crystal & space group & case & method & Na off-site displacement, q = +1 [Å] & d$_{min}$(Na–O), q = 0 [Å] & Na off-site displacement, q = 0 [Å] \\
\hline
β-Ga$_2$O$_3$ & C2/m & $\mathrm{Na_{Ga}}$ center, 4i site, CN = 6 (O), mean d = 1.99 Å & HSE06 hybrid DFT & 0.07 & 2.10 & 0.06 \\